HSE06 on r²SCAN geometries run on amorphous GaZnO_x (Ga/Zn = 1/1), Zn atom (neighbours O at 1.89, 1.98, 1.99 and 2.20 Å; nearest metal Ga at 2.82 Å; 2.29 Å from the defect) at an O vacancy (charge +2; the missing O was bonded to 2 Ga and 1 Zn; nearest metals Ga at 1.7 Å, Ga at 2.0 Å, Zn at 2.3 Å, Ga at 2.6 Å and Ga at 2.7 Å) (remark: such values missed their lab check; a learned potential made the glass) finished: nuclear quadrupole coupling constant C_Q of ⁶⁷Zn = 30.6 MHz, quadrupolar asymmetry parameter ηQ = 0.47
LAK on r²SCAN geometries run on a-In–Ga–Zn–O with cation ratio In:Ga:Zn = 3:2:1, Zn atom (bonded to 4 O; 3.16 Å from the defect) at an O vacancy holding two H (charge 0; as two H on metals; the missing O was bonded to 2 In and 1 Ga; nearest metals Ga at 2.0 Å, In at 2.0 Å, In at 2.2 Å, Ga at 3.2 Å and Ga at 3.4 Å) (remark: such values missed their lab check; a learned potential made the glass) finished: nuclear quadrupole coupling constant C_Q of ⁶⁷Zn = 23.9 MHz
r²SCAN run on a-In–Ga–Zn–O with cation ratio In:Ga:Zn = 1:4:1, Zn atom (bonded to 4 O at 1.97 to 2.11 Å), quenched structure 8, no defects (remark: such values missed their lab check; a learned potential made the glass) finished: nuclear quadrupole coupling constant C_Q of ⁶⁷Zn = -21.4 MHz, quadrupolar asymmetry parameter ηQ = 0.57
LAK on r²SCAN geometries run on amorphous Ga-Zn oxide (Ga:Zn = 1:5), Zn atom (bonded to 4 O; 3.81 Å from the defect) at an O vacancy holding one H (charge +1; as H on metal; the missing O was bonded to 4 Zn; nearest metals Zn at 1.6 Å, Zn at 2.0 Å, Zn at 2.1 Å, Zn at 2.9 Å and Zn at 3.5 Å) (remark: such values missed their lab check; a learned potential made the glass) finished: nuclear quadrupole coupling constant C_Q of ⁶⁷Zn = 28.6 MHz